Calculated properties

crystal & space group & system & method & result & experiment \\
\hline
Co5Mn2Si & Pbam, No. 55 & - & MACE-MPA-0 (machine-learned potential) & volume 11.1 Å3/atom & - \\
W2VSe4Te2 & P3m1 & - & vdW-DF-cx & magnetization M 0.10 Bohr magnetons per atom & - \\
AsGa4PSb2 & Amm2, No. 38 & - & SevenNet-0 (machine-learned potential) & Voigt–Reuss–Hill shear modulus 18.32 GPa; aggregate Young's modulus Y (VRH) 48.73 GPa; Poisson's ratio νH in the Hill approximation 0.330; Vickers hardness HV from an empirical formula 2.766 GPa; polycrystalline P-wave velocity 3.779 km s⁻¹; aggregate shear-wave velocity VS 1.903 km s⁻¹ & - \\
Co4HfIn4Pd4Zr3 & P-43m, No. 215 & - & LDA & magnetization M 0.17 Bohr magnetons per atom & - \\
BaNiSn2 & Cmcm & - & GGA-PBEsol & lattice parameter a 4.736 Å; b 18.46 Å; unit-cell edge length c 4.631 Å; mass density 7.113 g/cm3; mean nearest-neighbour (NN) spacing 2.788 Å & - \\
GeORb & I4/mmm, No. 139 & - & r²SCAN & volume 26.5 Å3/atom & - \\
Bi3Mg2NaZn2 & R-3m, No. 166 & - & PET-MAD-S 1.6 (machine-learned potential) & volume 28.1 Å3/atom & - \\
InSbS2 & P2/m & - & GGA-PBEsol & mass density 5.151 g/cm3; mean nearest-neighbour (NN) spacing 2.544 Å; lattice parameter a 6.660 Å; b 3.599 Å; unit-cell edge length c 8.152 Å; lattice parameter β (conventional cell) 97.16 ° & - \\
Co3FeNi6Ru4 & Pm, No. 6 & - & r²SCAN+rVV10 & density of states within about 0.4 eV of the Fermi energy 1.162 states/eV per atom; spin polarization P close to the Fermi level -30.22 %; maximum local spin moment 3.046 Bohr magnetons & - \\
GaNaO2 & P6_3/mmc, No. 194 & - & GGA-PBEsol & mass density 4.189 g/cm3; mean nearest-neighbour (NN) spacing 2.042 Å; lattice parameter a 3.027 Å; unit-cell edge length c 12.46 Å; average nearest-neighbor distance at the 2-coordinate Na site 2.096 Å & GaNaO2 (β-NaFeO2 type, Pna21): density = 3.91 g/cm³ \\
As5BGa2In2 & C2, No. 5 & - & HSE & mass density 5.482 g/cm3; mean nearest-neighbour (NN) spacing 2.412 Å; lattice parameter a 5.616 Å; b 29.02 Å; unit-cell edge length c 5.610 Å; lattice parameter β (conventional cell) 90.04 ° & - \\
HfN2Pb & P4/nmm, No. 129 & - & MS2 & mh* (harmonic average over directions) 0.215 m_e & - \\
S2Ta & R-3m, No. 166 & -2% [11-20] uniaxial strain & rev-vdW-DF2 & theoretical bandgap energy 0.00 eV & - \\
As2Hf6Mn & P-62m, No. 189 & - & r²SCAN & mass density 12.46 g/cm3; mean nearest-neighbour (NN) spacing 2.727 Å; lattice parameter a 7.381 Å; unit-cell edge length c 3.602 Å; average distance from the Hf site to the atoms in its nearest-neighbour shell 3.026 Å & - \\
Bi2Se4Zn & R3m, No. 160 & - & r²SCAN+rVV10 & mh* (harmonic average over directions) 1.149 m_e & - \\
Al2AsP & P4/mmm, No. 123 & - & rVV10 & density of states within about 0.2 eV of the Fermi energy 0.362 states/eV per atom; ⟨vF⟩ 5.433 10⁵ m/s & - \\
Sn2HfGe3Se12 & P1 & - & GGA-PBEsol & formation energy from the elements -0.33 eV/atom & - \\
Ni3Pd3Pt2 & Pmmm, No. 47 & - & PBEsol+DMFT & maximum dynamically screened moment of a d shell in the paramagnetic state 0.529 Bohr magnetons; largest instantaneous d-shell magnetic moment 1.069 Bohr magnetons; QP mass enhancement 1.836 & - \\
MgMnCu4Zn2 & P4/mmm & +3% biaxial strain in the (100) plane, other dimensions held & GGA-PBEsol & theoretical bandgap energy 0.00 eV & - \\
Ti4W5 & P-3m1, No. 164 & -1% isotropic strain within the (10-10) plane & HSE03 & density of states within about 0.2 eV of the Fermi energy 0.965 states/eV per atom; total energy per atom referenced to zero strain 3.165 meV atom⁻¹; average in-plane normal stress (+ tensile, − compressive) -3.278 GPa & - \\
AgInGeSe4 & I-4 & - & HSE & volume 27.0 Å3/atom & - \\
STe7V2W2 & P3m1, No. 156 & - & r²SCAN+rVV10 & density of states within about 0.4 eV of the Fermi energy 0.209 states/eV per atom; spin polarization P close to the Fermi level -1.58 %; maximum local spin moment 1.177 Bohr magnetons & - \\
Zr2Ti2C3N & R-3m & - & rev-vdW-DF2 & formation energy from the elements -1.16 eV/atom & - \\
GeNSc3 & Pm-3m, No. 221 & - & HSE & Poisson's ratio νH in the Hill approximation 0.210; polycrystalline P-wave velocity 7.370 km s⁻¹; aggregate shear-wave velocity VS 4.464 km s⁻¹; elastic Debye temperature θD 578.8 K & - \\